| Compound | Space group | Case | Method | Remark | Result | experiment |
|---|---|---|---|---|---|---|
| Ra3Co2O7 | P2/c | - | DFT (r2SCAN) | - | shear modulus 43 GPa; Young's modulus 110 GPa | - |
| orthorhombic Sm₃GaS₆ | Cmc2₁ | (131) surface | DFT (r2SCAN) | - | surface energy 0.7 J/m2 | - |
| orthorhombic Pt₂CdSb | Pbcm | (120) surface | r2SCAN+rVV10 | - | surface energy 1.2 J/m2 | - |
| monoclinic Bi₂₄CrSb₇Te₄₈ | Cm | - | r2SCAN+rVV10 | - | bulk modulus 26 GPa | - |
| cubic Ti₂C | - | - | r2SCAN+rVV10 | - | energy of formation -0.8 eV/atom | - |
| orthorhombic SrIr | Cmcm | - | r2SCAN+rVV10 | - | shear modulus 26 GPa; Young's modulus 70 GPa | - |
| triclinic In₅SnSb₃Te | P1 | - | DFT (r2SCAN) | - | energy of formation -0.2 eV/atom | - |
| hexagonal CaCu₅ | P6/mmm | (213̄1) surface | DFT (r2SCAN) | - | surface energy 1.4 J/m2 | - |
| monoclinic Cu₂HgGeSe₂S₂ | C2 | - | hybrid DFT (HSE06) | - | calculated band gap 0.8 eV | - |
| ZrPdAs | Pmmn | (011) surface | DFT (r2SCAN) | - | work function 4.4 eV | - |
| triclinic YAl₇Si₁₆O₄₀(O₂)₄ | P1 | - | r2SCAN+rVV10 | - | density 2.80 g/cm³; energy above competing phases 112 meV/atom; cohesive energy 6.29 eV/atom | - |
| RaCoO2 | Cmcm | - | DFT (r2SCAN) | - | bulk modulus 77 GPa | - |
| monoclinic PbNbTe₆ | C2/m | - | r2SCAN+rVV10 | - | energy of formation -0.2 eV/atom | - |
| chalcopyrite AgAlSe₂ | - | (101) surface | r2SCAN+rVV10 | - | surface energy 0.5 J/m2 | - |
| A15 Ta₃Au | Pm3̄n | - | DFT (r2SCAN) | the magnetic order is undecided | largest atomic moment 0.07 μB; magnetisation 0.07 T; size of the spin polarisation at Fermi level 2 %; lead of parallel spins over the best other order 1 meV per magnetic atom | - |
| ZnAl₂O₄ spinel | - | - | r2SCAN+U | - | energy of formation -3.0 eV/atom | formation enthalpy = -2071 kJ/mol (298 K) |
| tetragonal Zn₅Te₄Se | I4̄ | - | r2SCAN+rVV10 | - | binding energy of a hydrogen-like donor 15.5 meV; orbital radius of a hydrogen-like donor 45.4 Å; static permittivity that screens a point charge 10.2 | - |
| monoclinic GdMoO₅ | P2₁/c | - | hybrid DFT (HSE06) | - | calculated least direct gap 3.88 eV; calculated band gap with spin-orbit coupling 3.76 eV | - |
| orthorhombic Mo₂BC | Cmcm | - | DFT (r2SCAN) | - | density 8.63 g/cm³; energy above competing phases 63 meV/atom; cohesive energy 6.55 eV/atom; states at Fermi level 0.36 per eV per atom | density = 8.74 g/cm³ (from unit cell) |
| rhombohedral Ni₃CoO₆ | R3̄ | neutral missing O atom, μ_O at the O-rich limit | DFT (r2SCAN) | - | defect formation energy 2.2 eV | - |
| triclinic Bi₃CuGe₆O₁₈ | P1 | - | DFT (r2SCAN) | - | net moment 0.1 μB/atom | - |
| rhombohedral KCdAsO₄ | R3̄ | - | DFT (r2SCAN) | - | energy of formation -1.6 eV/atom | - |
| calcite-type VBO₃ | - | (101̄4) surface | r2SCAN+U+rVV10 | - | ionization energy 5.8 eV | - |
| rhombohedral UHfZr₂N₄ | R3m | - | DFT (r2SCAN) | the magnetic order is undecided | largest atomic moment 1.58 μB; magnetisation 0.24 T; size of the spin polarisation at Fermi level 16 %; lead of parallel spins over the best other order 1 meV per magnetic atom | - |
| hexagonal Re₃Ni | P6₃/mmc | - | DFT (r2SCAN) | - | calculated band gap 0.0 eV | - |
| Y3BiTe2 | Immm | (010) surface | DFT (r2SCAN) | - | surface energy 0.4 J/m2 | - |
| trigonal Rh₃Cu₂Sb | P3̄m1 | (101̄1) surface | r2SCAN+rVV10 | - | work function 4.7 eV | - |
| orthorhombic CuAlSeS | I2₁2₁2₁ | - | r2SCANh | - | net moment 0.0 μB/atom | - |
| tetragonal Fe₃AlSi₂ | P4/mmm | (110) surface, spin polarisation off | DFT (PBEsol) | - | work function 5.0 eV | - |
| MgGa2SiN4 | I-42m | - | hybrid DFT (HSE06) | - | net moment 0.0 μB/atom | - |
| tetragonal Hg₃TeI₄ | I4̄m2 | - | r2SCAN+rVV10 | - | energy of formation -0.3 eV/atom | - |
| cubic (SF₆)₇(SeF₆) | Im3̄m | - | rev-vdW-DF2 | - | net moment 0.0 μB/atom | - |